DFT results

* phase Pi (Al3Si2O7(OH)3): r2SCAN stiffness coefficient c11 254 GPa, stiffness coefficient c12 78.8 GPa, stiffness coefficient c13 82.4 GPa, stiffness coefficient c22 292 GPa, stiffness coefficient c23 59.4 GPa, stiffness coefficient c33 276 GPa
* Ca3Mn2Ir2O12 (calcium manganese iridium oxide) [P1]: r2SCAN+U stiffness coefficient c45 5.3 GPa, stiffness coefficient c46 -5.0 GPa, stiffness coefficient c56 -2.9 GPa
* Ti6InAl5 intermetallic [Immm]: r2SCAN stiffness coefficient c44 114 GPa, stiffness coefficient c55 74.7 GPa, stiffness coefficient c66 114 GPa
* BaMg4Ag2Zn intermetallic [R-3m]: r2SCAN stiffness coefficient c11 82.8 GPa, stiffness coefficient c12 25.7 GPa, stiffness coefficient c13 17.0 GPa, stiffness coefficient c33 56.0 GPa, stiffness coefficient c44 19.6 GPa, stiffness coefficient c14 -10.9 GPa
* Y2Zn3Si (yttrium zinc silicide) [Pmc2_1]: r2SCAN stiffness coefficient c44 71.5 GPa, stiffness coefficient c55 70.4 GPa, stiffness coefficient c66 66.4 GPa
* La2MgNbO6 (lanthanum magnesium niobium oxide) [P2_1/c]: r2SCAN stiffness coefficient c44 97.0 GPa, stiffness coefficient c55 78.4 GPa, stiffness coefficient c66 59.6 GPa, stiffness coefficient c15 -3.4 GPa, stiffness coefficient c25 4.0 GPa, stiffness coefficient c35 -2.2 GPa
* PtInGe [C2/m]: r2SCAN stiffness coefficient c46 12.5 GPa
* TlFe2Se2 (thallium iron selenide) [Cmcm]: r2SCAN stiffness coefficient c11 75.4 GPa, stiffness coefficient c12 27.6 GPa, stiffness coefficient c13 26.9 GPa, stiffness coefficient c22 58.4 GPa, stiffness coefficient c23 30.6 GPa, stiffness coefficient c33 83.9 GPa
* sodium selenite (Na2SeO3) [P2_1/c]: r2SCAN stiffness coefficient c44 23.7 GPa, stiffness coefficient c55 21.6 GPa, stiffness coefficient c66 27.0 GPa, stiffness coefficient c15 -6.5 GPa, stiffness coefficient c25 0.7 GPa, stiffness coefficient c35 -7.8 GPa
* C25H32N2O7 [P1]: r2SCAN+rVV10 stiffness coefficient c44 4.1 GPa, stiffness coefficient c55 4.7 GPa, stiffness coefficient c66 3.7 GPa, stiffness coefficient c14 1.6 GPa, stiffness coefficient c15 0.6 GPa, stiffness coefficient c16 -2.5 GPa
* C24H19NO5S [P1]: r2SCAN+rVV10 stiffness coefficient c45 3.0 GPa, stiffness coefficient c46 -1.7 GPa, stiffness coefficient c56 -2.8 GPa
* Cr4MnAl intermetallic [P4/mmm]: r2SCAN stiffness coefficient c11 219 GPa, stiffness coefficient c12 32.9 GPa, stiffness coefficient c13 42.7 GPa, stiffness coefficient c33 104 GPa, stiffness coefficient c44 120 GPa, stiffness coefficient c66 116 GPa
* Sc8Ag2Zn [C2/m]: r2SCAN stiffness coefficient c44 48.9 GPa, stiffness coefficient c55 25.3 GPa, stiffness coefficient c66 44.3 GPa, stiffness coefficient c15 -2.8 GPa, stiffness coefficient c25 -0.4 GPa, stiffness coefficient c35 3.0 GPa
* CaTi2TeO8 [C2/m]: r2SCAN stiffness coefficient c46 3.4 GPa
* La2PdGe2 (lanthanum palladium germanide) [C2/m]: r2SCAN stiffness coefficient c46 -8.5 GPa
* SrUO2(SeO3)2 [P-1]: r2SCAN stiffness coefficient c24 6.5 GPa, stiffness coefficient c25 0.4 GPa, stiffness coefficient c26 -17.7 GPa, stiffness coefficient c34 6.9 GPa, stiffness coefficient c35 17.7 GPa, stiffness coefficient c36 3.3 GPa